Compound & Space group & Case & Theory & Remark & Theoretical E$_g$ [eV] \\
\hline
C$_{12}$H$_{10}$Cl$_2$ZnN$_2$O$_4$ & P$\bar{1}$ & -1.5% axial strain in the [100] direction & DD-PBE0 & - & 5.10 \\
PtCuO$_2$ & P2/m & using the PtAgO$_2$ cell parameters & DFT-HSE06 & - & 1.11 \\
Mg$_5$TeSe$_4$ & Immm & +2% biaxial strain parallel to (100) & r2SCAN+SOC & - & 1.20 \\
LiS (lithium disulfide) & P6$_3$/mmc & - & DFT-HSE06 & - & 2.18 \\
Na$_2$BePbP$_2$ & P3m1 & -3% biaxial strain parallel to (0001) & B1WC & - & 0.67 \\
YInCO & R-3m & - & DFT-PBEsol & - & 0.47 \\
C18H10F3NO6S4 & P-1 & at 2 GPa & HSE06+D3(BJ) & doubtful: the cell isn't fully relaxed & 1.76 \\
Sc$_5$HfN$_5$ & C2/m & P = 3 GPa & DFT-r2SCAN & - & 0.00 \\
TaW$_3$S$_7$Te & P3m1 & -1.5% axial strain in the [11$\bar{2}$0] direction & r2SCAN+D3(BJ) & - & 0.00 \\
Al$_4$B$_3$As$_7$ & Imm2 & - & PBE0-1/3 & - & 2.52 \\
BiTeF & P6$_3$mc & - & HSE06+D3(BJ) & - & 1.38 \\
Ga$_3$AlTeSe$_3$ & P3m1 & P = 2 GPa & HSE06+D3 & - & 1.30 \\
BaRu$_2$SiP & I4mm & -3% axial strain in the [001] direction & DFT-r2SCAN & - & 0.00 \\
C9H5N & P-1 & - & HSE06+D3(BJ) & - & 3.93 \\
PbCd4Se5 & Imm2 & - & mTASK & - & 2.41 \\
GaNbO$_4$ (gallium niobate) & Cmmm & - & DFT-HSE06 & - & 3.20 \\